{"compound": "V₂MoPd", "system": "(110)-oriented film, film thickness ~11 Å", "method": "HSE06", "mean density of states in a window of roughly ±0.2 eV centred on EF [states/eV per atom]": 0.650}
{"compound": "Cs₅Br₃I₂", "space_group": "C2/m, No. 12", "system": "neutral Fᵢ, 30 atoms/cell", "method": "r2SCAN", "total spin moment per cell [μB]": 1, "maximum local spin moment [μB]": 0.175}
{"compound": "HfPtPb", "system": "(110)-oriented film, film thickness ~11 Å", "method": "HSE06", "calculated bandgap energy [eV]": 0.0}
{"compound": "Mg₂AuSn", "space_group": "P4/mmm, No. 123", "system": "(110)-oriented surface, 6.9 Å slab", "method": "HSE03+SOC", "work function [eV]": 4.1}
{"compound": "TaAsO₅", "space_group": "P4/n, No. 85", "method": "PBEsol", "me* [m_e]": 0.61}
{"compound": "Hf3Ta4TiSi4", "space_group": "Amm2", "method": "PBEsol", "polycrystalline longitudinal sound velocity [km s⁻¹]": 5.426, "speed of sound (shear waves, polycrystal) [km s⁻¹]": 3.242, "Debye temperature ΘD from the average sound velocity [K]": 419.7}
{"compound": "Sc2TiO5", "space_group": "Cmcm", "system": "(001) surface, 5.0 Å film", "method": "r2SCAN", "electron affinity χ [eV]": 1.6}
{"compound": "Tl₂HgSiSe₄", "space_group": "I4̄2m, No. 121", "system": "neutral Va(Tl), 32-site supercell, all Δμ = 0 relative to the elemental phases", "method": "r2SCAN", "E_form [eV]": 1.5}
{"compound": "MgHgO₂", "space_group": "R3̄m, No. 166", "system": "Ca(Mg), on 1 of 13 sublattice sites", "method": "r2SCAN", "unit cell dimension a [Å]": 3.227, "c [Å]": 18.09, "average bond length at the dopant site (6 nearest neighbors) [Å]": 2.309, "volume change per atom [%]": 2.008}
{"compound": "Ca3Pd2Ag", "space_group": "P4/mmm", "system": "(110) surface, 7.5 Å film", "method": "LDA", "remark": "doubtful", "mean density of states in a window of roughly ±0.2 eV centred on EF [states/eV per atom]": 0.358}
{"compound": "Sr5Pd2Ag", "space_group": "Fmmm", "system": "neutral Ag-on-Pd antisite, 32-atom cell, from the pure elements", "method": "PBEsol", "remark": "doubtful: it relaxed to a cell whose proportions differ from the given one's by over 8%", "E_form [eV]": 0.7}
{"compound": "bcc Fe", "system": "Li(Fe), on 1 of 32 sublattice sites", "method": "r2SCAN+rVV10", "substitutional energy [eV]": 1.1}
{"compound": "Ba₂AuSe", "space_group": "Pmmn, No. 59", "method": "PET-OMat-S (machine-learned potential)", "remark": "without LO-TO splitting", "highest optical phonon frequency at Γ [cm-1]": 110}
{"compound": "MgFe6Ge4", "space_group": "R-3m", "system": "(10-11) surface, 8.4 Å film", "method": "r2SCAN", "remark": "doubtful", "surface energy [J m-2]": 1.3}
{"compound": "Zr₄CO", "space_group": "Pnc2, No. 30", "system": "neutral Va(C), 24-site supercell, all Δμ = 0 relative to the elemental phases", "method": "MS-PBEl", "remark": "doubtful: it includes the strain energy of another functional's geometry", "E_form [eV]": 1.7}
{"compound": "beta-ZnMoO₄", "system": "Si(Zn), on 1 of 4 sublattice sites", "method": "HSE06", "remark": "doubtful", "total spin moment per cell [μB]": 2}